Simulation summary

When a (010)-cut slab of thallium cadmium antimonide (TlCdSb) (thickness of about 10 Å, with substitution of the outermost Tl by In) is calculated with HISS+SOC, the electron affinity is 3.93 eV.
When the (1 0 0) surface of yttrium scandium nitride (YSc2N3) in P21/m (16.9-Å-thick slab) is calculated with LDA, the electron affinity is 3.00 eV.
In the lab, CuInS2 (chalcopyrite, I-42d) shows an electron affinity of 4.04 eV. When the (11-20) surface of CuInS2 in R3m (5.8 Å film) is calculated with r2SCAN, the electron affinity is 4.46 eV.
When the (10-10) surface of gallium bismuth telluride (GaBiTe2) in R-3m (5.1-Å-thick slab) is calculated with PBEsol, the electron affinity is 4.14 eV.
When the (1 1 0) surface of tin platinum oxide (SnPtO4) in I41md (9.3-Å-thick slab) is calculated with r²SCAN+rVV10, the electron affinity is 6.35 eV.
When the Ga3AlN2P2 (11-20) surface in R3m (5.3-Å-thick slab) is calculated with PBEsol, the electron affinity is 4.58 eV.
When the sodium monouranate (1 0 0) surface in Pbam (11.4-Å-thick slab) is calculated with HISS+SOC (remark: doubtful: the k-points may have missed a band edge, or a crossing of bands), the electron affinity is 2.96 eV.
We ran HSE06 on the (0 1 0) surface of yttrium scandium indium nitride (YScInN3) in Pmmn (7.1-Å-thick slab) and found that its electron affinity is 2.01 eV.
We ran PBEsol on the (100) surface of CsRbBi2S4 in C2 (19.6 Å film) and found that its electron affinity is 3.04 eV.
When the (10-10) surface of RbTlI2 in R-3m (8.7 Å film) is calculated with PBEsol, the electron affinity is 2.67 eV.
When the (11-20) surface of strontium bismuth oxide (SrBiO3) in R-3 (12.2-Å-thick slab) is calculated with r²SCAN+D3(BJ)-ATM, the electron affinity is 3.84 eV.
We ran LDA on the (1 1 0) surface of Ba-Sr-Ag-Bi compound BaSrAgBi in F-43m (11.5-Å-thick slab) and found that its electron affinity is 3.13 eV.
We ran PBEsol on the K2HF (10-10) surface in R-3m (6.7-Å-thick slab) and found that its electron affinity is 1.41 eV.
When the CsNaPo (1 0 0) surface in P4/nmm (5.4-Å-thick slab) is calculated with r2SCAN, the electron affinity is 1.20 eV.
When the (10-10) surface of tin germanide (SnGe) in P63/mmc (H-capped slab of thickness 11.2 Å) is calculated with r²SCAN+SOC, the electron affinity is 3.89 eV.
We ran HSE06 on a (010)-cut slab of dicopper tin trisulfide (slab thickness of about 11 Å, indexed in the ordered cell, S atoms nearest the surface replaced with Se) and found that its electron affinity is 4.27 eV.
When the (1 0 0) surface of cadmium zinc sulfide (Cd3Zn2S5) in Imm2 (7.9-Å-thick slab) is calculated with HSE12s, the electron affinity is 3.74 eV.
When a 2D sheet of AsNbO4 in P-1 (2-layer) is calculated with r²SCAN+D3(BJ)-ATM, the electron affinity is 3.44 eV.
We ran HSE06 on the (11-20) surface of magnesium silver chloride (MgAgCl3) in R-3 (13.0-Å-thick slab) and found that its electron affinity is 3.54 eV.
We ran PBEsol on the (0 1 0) surface of sodium gold selenide (NaAuSe2) in P21/c (12.5-Å-thick slab) and found that its electron affinity is 4.52 eV.
When a (101)-cut slab of cadmium oxide (slab thickness of about 10 Å) is calculated with HSE06, the electron affinity is 4.46 eV.
When the KO3I (0 1 0) surface in P21/m (9.6-Å-thick slab) is calculated with HSE06, the electron affinity is 2.65 eV.
We ran PBEsol on the lithium azide (11-20) surface in R-3m (9.7-Å-thick slab) and found that its electron affinity is 2.44 eV.
When the (001) surface of Ag4TeO5 in I4/m (3.9 Å film) is calculated with r2SCAN, the electron affinity is 5.26 eV.
When the (10-10) surface of barium strontium sulfide (Ba2SrS3) in P-3m1 (15.2-Å-thick slab) is calculated with r2SCAN, the electron affinity is 2.05 eV.
When the (0 1 0) surface of iron bismuth hafnium oxide (FeBi2HfO6) in P21/c (6.0-Å-thick slab) is calculated with PBEsol, the electron affinity is 3.83 eV.
When a 2D sheet of tungsten molybdenum telluride (WMoTe4) in Cmm2 (thickness 1 layer) is calculated with HSE06, the electron affinity is 3.62 eV.
We ran HSE06 on the (100) surface of MgCd4S3Te2 in I-4m2 (6.5 Å film) and found that its electron affinity is 3.70 eV.
We ran HSE06 on the (0 1 0) surface of magnesium lanthanum zirconium oxide (MgLa2ZrO6) in P21/c (8.6-Å-thick slab) and found that its electron affinity is 1.78 eV.
When the (010) surface of PbCd2Se3 in C2/c (18.5 Å film) is calculated with TM, the electron affinity is 4.00 eV.
We ran r2SCAN on the cobalt tellurite (1 0 0) surface in Pnma (12.0-Å-thick slab) (remark: not the ground state) and found that its electron affinity is 4.63 eV.
We ran PBEsol on the (0 1 0) surface of cesium lead arsenide (CsPbAs) in R3m (15.3-Å-thick slab) and found that its electron affinity is 2.52 eV.